HfZrS2Se2 (P3m1, trigonal), phosphorus at the selenium position (P_Se) (next to 3 Hf), site fraction 1/8
functional: r²SCAN+rVV10
remark: doubtful
net magnetic moment of the simulation cell (spin only): 0.224 μ_B
largest atomic spin magnetic moment: 0.045 μ_B

wurtzite BN, Zn substituting for B, 1 in 24
functional: WC
remark: doubtful
net magnetic moment of the simulation cell (spin only): 0.333 μ_B
largest atomic spin magnetic moment: 0.029 μ_B

β-silicon nitride (P63/m, hexagonal), neutral vacancy on the silicon sublattice (V_Si), calculated in a cell of 28 atoms
functional: r²SCAN+D3(BJ)
net magnetic moment of the simulation cell (spin only): 4 μ_B
largest atomic spin magnetic moment: 0.724 μ_B

CdZnTe₂ (#156), B at the Zn position, biaxial ε∥ = +1.5% on (0001), doping level 1/9
functional: HSE
net magnetic moment of the simulation cell (spin only): 1 μ_B
largest atomic spin magnetic moment: 0.118 μ_B

Si2GeN4 (P1), Ga substituting for Ge (site 2 of 4), 1 in 4
functional: PBE+D3(BJ)
remark: doubtful: the moment doesn't fit the electron count, so bands are partly filled on this k-mesh
net magnetic moment of the simulation cell (spin only): 0.509 μ_B
largest atomic spin magnetic moment: 0.197 μ_B

lithium iodate (P3, trigonal), neutral vacancy on the iodine sublattice (V_I), calculated in a cell of 30 atoms
functional: GGA-PBEsol
remark: doubtful: the moment doesn't fit the electron count, so bands are partly filled on this k-mesh
net magnetic moment of the simulation cell (spin only): 0.851 μ_B
largest atomic spin magnetic moment: 0.063 μ_B

ordered In0.5Ga0.5N (P3m1, trigonal), zinc at the gallium position (Zn_Ga), site fraction 1/9
functional: GGA-PBE
remark: doubtful
net magnetic moment of the simulation cell (spin only): 0.282 μ_B
largest atomic spin magnetic moment: 0.027 μ_B

α-cristobalite silica, antimony at the silicon position (Sb_Si), site fraction 1/8
functional: DFT-LDA
net magnetic moment of the simulation cell (spin only): 1 μ_B
largest atomic spin magnetic moment: 0.438 μ_B

Cu2InGaO4 (P-6m2), N substituting for O (site 4 of 4), 1 in 24
functional: r²SCAN
net magnetic moment of the simulation cell (spin only): 1 μ_B
largest atomic spin magnetic moment: 0.180 μ_B

Sc4In3N7 (R-3m, rhombohedral), titanium at the scandium position (Ti_Sc) (site 2 of 2), doped with 25% titanium
functional: GGA-PBE
remark: doubtful
net magnetic moment of the simulation cell (spin only): 0.156 μ_B
largest atomic spin magnetic moment: 0.092 μ_B

iron palladium (R-3m, rhombohedral), ruthenium at the iron position (Ru_Fe), site fraction 1/16
functional: GGA-PBE
remark: doubtful
net magnetic moment of the simulation cell (spin only): 49.92 μ_B

GeSiO4 (C2221), P substituting for O (site 1 of 2), 1 in 16
functional: WC
net magnetic moment of the simulation cell (spin only): 1 μ_B
largest atomic spin magnetic moment: 0.775 μ_B